Ruddlesden-Popper Sr₃Fe₂O₆(101) surface, 7.5 Å thick layer by rigid-ion Morse (force field) (remark: not the ground state) → surface energy 1.13 J/m2
BaO₆Cl₂(010) surface (No. 43), 10.0 Å thick layer by r2SCAN+rVV10 (remark: doubtful: it includes the strain energy of another functional's geometry) → surface energy 0.32 J/m2
PtAuAg₂(110) surface (No. 25), 9.2 Å thick layer by r2SCAN → surface energy 1.06 J/m2
NbZnGa(100) surface (No. 129), 9.2 Å thick layer by PET-OMAD-S (machine-learned potential) → surface energy 1.95 J/m2
UNi2Sn (Fm-3m), (110) surface, 9.0 Å film by PBEsol → surface energy 1.55 J/m2
YScPd₂(110) surface (No. 123), 9.5 Å thick layer by LDA (remark: doubtful: it includes the strain energy of another functional's geometry) → surface energy 1.27 J/m2
PdRhSe3 (R-3), (10-10) surface, 3.7 Å film by HSE06 (remark: doubtful: it includes the strain energy of another functional's geometry) → surface energy 0.34 J/m2
CuPtSb(110) surface (No. 216), 8.6 Å thick layer by r2SCAN+SOC (remark: doubtful: it includes the strain energy of another functional's geometry) → surface energy 0.93 J/m2
PdAg(112̄0) surface (No. 187), 5.6 Å thick layer by HSE06 (remark: doubtful: it includes the strain energy of another functional's geometry) → surface energy 1.24 J/m2
BaMgBiH(100) surface (No. 129), 9.4 Å thick layer by HSE06 → surface energy 0.58 J/m2
CaAg2Zn2 (I4/mmm), (100) surface, 6.3 Å film by HSE06 (remark: doubtful: it includes the strain energy of another functional's geometry) → surface energy 0.78 J/m2
Co(101̄1) surface (No. 191), 9.8 Å thick layer by MACE-MPA-0 (machine-learned potential) (remark: doubtful) → surface energy 2.06 J/m2; vs experiment: Co (Fm-3m): mean surface energy = 1.95 J/m² (solid-vapour, near melting point)